tetragonal intermetallic Fe₅Pt₃Pd₂ (P4/mmm, no. 123) / HSE06 hybrid DFT / electronic DOS in a window of about ±0.2 eV centered on the Fermi energy: 0.406 states/eV per atom / spin polarization ratio near the Fermi energy: -50.37 % / largest local spin magnetic moment μ_spin: 3.438 μB
cubic intermetallic PtZnIn (F4̄3m, no. 216) / HSE06 hybrid DFT / electronic DOS in a window of about ±0.2 eV centered on the Fermi energy: 0.345 states/eV per atom / ⟨vF⟩: 11.99 10⁵ m/s
rhombohedral BaPdCuSi (barium palladium copper silicide) (R3m, no. 160), (112̄0) slab, t_film = 8.4 Å / MS1 / electronic DOS in a window of about ±0.2 eV centered on the Fermi energy: 0.585 states/eV per atom
Y2HfN3 (I4/mmm) / HSE06 hybrid DFT / electronic DOS in a window of about ±0.2 eV centered on the Fermi energy: 0.157 states/eV per atom
cubic intermetallic MnCoPtGa (F4̄3m, no. 216) / HSE06 hybrid DFT / electronic DOS in a window of about ±0.2 eV centered on the Fermi energy: 0.244 states/eV per atom / spin polarization ratio near the Fermi energy: 8.11 % / largest local spin magnetic moment μ_spin: 3.930 μB
intermetallic LaPdBi₂, (101)-oriented film, slab thickness of about 8 Å, indexed in the ordered cell, Bi atoms nearest the surface replaced with As / r2SCAN meta-GGA (remark: doubtful) / electronic DOS in a window of about ±0.2 eV centered on the Fermi energy: 0.340 states/eV per atom
orthorhombic ScZrGe₄ (scandium zirconium germanide) (Amm2, no. 38) / mBEEF / electronic DOS in a window of about ±0.2 eV centered on the Fermi energy: 0.289 states/eV per atom
Y2ScIn2 (P4/mbm), (100) surface, 11.7 Å film / r2SCAN+D3(BJ) / electronic DOS in a window of about ±0.2 eV centered on the Fermi energy: 0.960 states/eV per atom
monoclinic LaNiO₃ (lanthanum nickel oxide) (C2/c, no. 15) / DFT (PBEsol) / electronic DOS in a window of about ±0.2 eV centered on the Fermi energy: 0.382 states/eV per atom / spin polarization ratio near the Fermi energy: -16.49 %
tetragonal CdSn₄Se₅ (cadmium tin selenide) (I4/mmm, no. 139) / r2SCAN+SOC / electronic DOS in a window of about ±0.2 eV centered on the Fermi energy: 0.034 states/eV per atom
Sr5Ga2 (C2/c), (001) surface, 4.0 Å film / DFT-LDA / electronic DOS in a window of about ±0.2 eV centered on the Fermi energy: 1.450 states/eV per atom
MoIr5 (C2/m) / HSE12+SOC / electronic DOS in a window of about ±0.2 eV centered on the Fermi energy: 0.482 states/eV per atom